Calculated properties

1. GaSbSn (10-11) (P63mc): r2SCAN+rVV10 specific surface energy 0.68 J/m²
2. ScMg2Si2 (C2/m): r2SCAN atomic volume 20.7 Å^3/atom
3. LaRhAl4Si2 (P4/mmm): r2SCAN shear modulus G 57 GPa, Young's modulus 144 GPa
4. TeSe (P1): r2SCAN+rVV10 ρ 5.69 g cm⁻³, energy above the convex hull of competing phases 2 meV/atom, energy of cohesion 2.62 eV atom⁻¹
5. As3Au5Fe2 (P21/c): r2SCAN+rVV10 ρ 13.46 g cm⁻³, energy above the convex hull of competing phases 77 meV/atom, energy of cohesion 3.81 eV atom⁻¹, total density of states (TDOS) at E_F 0.27 per eV per atom
6. GaNbSbO5 (C2/c): r2SCAN+rVV10 ρ 6.05 g cm⁻³, energy above the convex hull of competing phases 69 meV/atom
7. HfPd2Se6Ta (C2/m): r2SCAN+rVV10 ρ 7.63 g cm⁻³, energy above the convex hull of competing phases 54 meV/atom, energy of cohesion 4.89 eV atom⁻¹, total density of states (TDOS) at E_F 0.13 per eV per atom
8. Bi2MnO4 (P21/c): r2SCAN energy by which the lowest altermagnetic ordering is favored over its best non-AM competitor -0.3 meV per magnetic atom
9. Al8Cr2Fe2Y (Fmmm): r2SCAN net magnetic moment μ 0.31 μ_B/atom
10. Ge5Mn6SbZr (P-6m2): r2SCAN ρ 7.82 g cm⁻³, energy above the convex hull of competing phases 66 meV/atom, energy of cohesion 3.85 eV atom⁻¹, total density of states (TDOS) at E_F 0.35 per eV per atom
11. CrPa2Si2 (C2/m): r2SCAN ρ 9.74 g cm⁻³, energy above the convex hull of competing phases -24 meV/atom, energy of cohesion 5.55 eV atom⁻¹, total density of states (TDOS) at E_F 0.96 per eV per atom
12. Cs3Sn4Tl2 (Immm): r2SCAN ρ 5.48 g cm⁻³, energy above the convex hull of competing phases 46 meV/atom, energy of cohesion 2.37 eV atom⁻¹